[MACE-MPA-0 (machine-learned potential)] monoclinic Os2O2Br3Cl (space group C2, no. 5) (remark: doubtful: it includes the strain energy of another functional's geometry): mixing enthalpy with respect to Immm OsOCl2 and Immm OsOBr2 = -2.201 meV per atom